Calculated properties

| Compound | Symmetry | Method | Result |
|---|---|---|---|
| CrSeS | P-3m1 | r2SCAN+rVV10 | bulk modulus B 40 GPa |
| RuEu2H6 | Fm-3m | DFT (r2SCAN) | Eu 5d electron count per atom (filled states) 1.3; DOS-weighted average of E − E_VBM over occupied Eu 5d states -4.76 eV; Eu 4f electron count per atom (filled states) 6.9; DOS-weighted average of E − E_VBM over occupied Eu 4f states -0.13 eV; Ru 4d electron count per atom (filled states) 7.4; DOS-weighted average of E − E_VBM over occupied Ru 4d states -3.40 eV |